DFT results

r²SCAN predicts that Y3MgAl8 (R3m) (remark: metallic, and in good metals electrons carry most of the heat) has a Pugh's ratio B/G of 1.88, a speed of sound (longitudinal) of 6.24 km/s, a shear wave velocity of 3.48 km/s, a mean sound speed of 3.88 km/s, a TD of 427 K and a minimum lattice thermal conductivity κ_min of 1.0 W/(m·K).
r²SCAN gives Y3Co4Ga4 (I-43m) (remark: metallic, and in good metals electrons carry most of the heat) a Pugh's ratio B/G of 2.39, a speed of sound (longitudinal) of 4.60 km/s, a shear wave velocity of 2.38 km/s, a mean sound speed of 2.66 km/s, a TD of 306 K and a minimum lattice thermal conductivity κ_min of 0.77 W/(m·K).
r²SCAN gives CaCuAl (Pbcm) (remark: metallic, and in good metals electrons carry most of the heat) a Pugh's ratio B/G of 2.03, a speed of sound (longitudinal) of 5.27 km/s, a shear wave velocity of 2.87 km/s, a mean sound speed of 3.20 km/s, a TD of 352 K and a minimum lattice thermal conductivity κ_min of 0.83 W/(m·K).
r2SCAN+rVV10 gives MgZnSn2As4 (I-4) a Pugh's ratio B/G of 2.05, a speed of sound (longitudinal) of 4.44 km/s, a shear wave velocity of 2.42 km/s, a mean sound speed of 2.70 km/s, a TD of 270 K and a minimum lattice thermal conductivity κ_min of 0.59 W/(m·K).
r²SCAN predicts that hexagonal tungsten trioxide (P6/mmm) has a Pugh's ratio B/G of 1.58, a speed of sound (longitudinal) of 7.45 km/s, a shear wave velocity of 4.36 km/s, a mean sound speed of 4.84 km/s, a TD of 585 K and a minimum lattice thermal conductivity κ_min of 1.5 W/(m·K). Experiment gives WO3 (phase not stated) a Debye temperature of 380 K (1 to 55 K, calorimetric, heat capacity).
r²SCAN gives β-molybdenum disilicide (P6222) a Pugh's ratio B/G of 1.34, a speed of sound (longitudinal) of 8.35 km/s, a shear wave velocity of 5.10 km/s, a mean sound speed of 5.64 km/s, a TD of 708 K and a minimum lattice thermal conductivity κ_min of 1.8 W/(m·K). Measurements on MoSi2 (I4/mmm) find a Debye temperature of 684 K.
r2SCAN+rVV10 predicts that La4AsSeS2 (P2/m) (remark: metallic, and in good metals electrons carry most of the heat) has a Pugh's ratio B/G of 1.83, a speed of sound (longitudinal) of 4.82 km/s, a shear wave velocity of 2.71 km/s, a mean sound speed of 3.01 km/s, a TD of 299 K and a minimum lattice thermal conductivity κ_min of 0.63 W/(m·K).
r²SCAN gives Ag6AlF12 (R-3) a Pugh's ratio B/G of 5.02, a speed of sound (longitudinal) of 3.86 km/s, a shear wave velocity of 1.53 km/s, a mean sound speed of 1.74 km/s, a TD of 215 K and a minimum lattice thermal conductivity κ_min of 0.67 W/(m·K).
r2SCAN+U predicts that BaFe2(P2O7)F2 (Pmmn) has a Pugh's ratio B/G of 2.35, a speed of sound (longitudinal) of 5.71 km/s, a shear wave velocity of 2.97 km/s, a mean sound speed of 3.33 km/s, a TD of 417 K and a minimum lattice thermal conductivity κ_min of 1.2 W/(m·K).
r²SCAN gives Zr6Sn2C (Fm-3m) (remark: metallic, and in good metals electrons carry most of the heat) a Pugh's ratio B/G of 3.50, a speed of sound (longitudinal) of 4.86 km/s, a shear wave velocity of 2.21 km/s, a mean sound speed of 2.49 km/s, a TD of 271 K and a minimum lattice thermal conductivity κ_min of 0.69 W/(m·K).
r²SCAN gives Rh3SnB (I4/mcm) (remark: metallic, and in good metals electrons carry most of the heat) a Pugh's ratio B/G of 3.32, a speed of sound (longitudinal) of 5.39 km/s, a shear wave velocity of 2.50 km/s, a mean sound speed of 2.81 km/s, a TD of 348 K and a minimum lattice thermal conductivity κ_min of 1.0 W/(m·K).
r2SCAN+rVV10 predicts that CsDyZnTe3 (Cmcm) has a Pugh's ratio B/G of 1.55, a speed of sound (longitudinal) of 2.73 km/s, a shear wave velocity of 1.61 km/s, a mean sound speed of 1.78 km/s, a TD of 161 K and a minimum lattice thermal conductivity κ_min of 0.31 W/(m·K).